DFT results

r2SCAN+rVV10 predicts that a free-standing (0001) film of 6 cation layers cut from wurtzite (P63mc) GaN (2×2 cell, with 1 × (Cl⁻ added on the positive face and H⁺ added on the negative face) per 35 Å² cell) (remark: not checked against measurements; without spin, though a triplet is lower in r2SCAN+rVV10; it may have no barrier to the lower form; only metastable) has a ⟨q_Bader⟩ of cations in cation layer 1 (numbered from the surface that P points to) of 1.43 e, a ⟨q_Bader⟩ of cations in cation layer 2 (numbered from the surface that P points to) of 1.61 e, a ⟨q_Bader⟩ of cations in cation layer 3 (numbered from the surface that P points to) of 1.63 e, a ⟨q_Bader⟩ of cations in cation layer 4 (numbered from the surface that P points to) of 1.63 e, a ⟨q_Bader⟩ of cations in cation layer 5 (numbered from the surface that P points to) of 1.63 e and a ⟨q_Bader⟩ of cations in cation layer 6 (numbered from the surface that P points to) of 1.65 e.
r2SCAN+rVV10 gives a P-3m1 hexagonal La2O3 (0001) film, free-standing, 4 cation layers (indexed on a 3.9 × 3.9 × 6.1 Å cell, 2×2 cell, with 3 HCl taken up on each face per 53 Å² cell) (remark: not checked against measurements; the film left that phase as it relaxed, and what it became depends on the search; the phase may yet survive in DFT; sensitive to the arrangement of H) an average cation Bader charge in cation layer 1 (counted from the surface with the higher vacuum level) of 2.11 e, an average cation Bader charge in cation layer 2 (counted from the surface with the higher vacuum level) of 2.10 e, an average cation Bader charge in cation layer 3 (counted from the surface with the higher vacuum level) of 2.10 e and an average cation Bader charge in cation layer 4 (counted from the surface with the higher vacuum level) of 2.11 e.
r2SCAN+rVV10 predicts that a free-standing ZrO2 slab (parent phase: non-polar orthorhombic Pbcn, orientation: (110), cation layers: 6) (indexed on a 5.0 × 5.6 × 5.2 Å cell, bare, held to its symmetry) (remark: not checked against measurements; the Pbcn crystal isn't quite a minimum; keeps its phase only while its symmetry is held) has a mean QTAIM charge of the cations in cation plane 1 from the surface (top and bottom averaged) of 2.64 e, a mean QTAIM charge of the cations in cation plane 2 from the surface (top and bottom averaged) of 2.69 e and a mean QTAIM charge of the cations in cation plane 3 from the surface (top and bottom averaged) of 2.69 e.
r2SCAN+rVV10 gives an unsupported (111) thin film of fluorite-structured CeO2 (Fm-3m) with 5 cation layers (with 3 × (O replaced by NH) on each face per 51 Å² cell) (remark: not checked against measurements) a mean QTAIM charge of the cations in cation plane 1 from the surface (top and bottom averaged) of 2.31 e, a mean QTAIM charge of the cations in cation plane 2 from the surface (top and bottom averaged) of 2.39 e and a mean QTAIM charge of the cations in cation plane 3 from the surface (top and bottom averaged) of 2.39 e.